the reaction Ir(cod)(Cp)* + O* → Ir(cyclo[CCH2CH2CHCHCH2CH2CH])(Cp)* + OH* on Ir(111) precovered with 7.4 O per nm² (1.61 nm² cell, cod: 1,5-cyclooctadiene) was studied in RPBE//rev-vdW-DF2 (remark: the barrier may be too high, as the path starts above the reactants' lowest state; the clean surface's cell may differ in width), where its transition-state energy relative to that on the clean surface, both referenced to the gas phase equals 0.58 eV.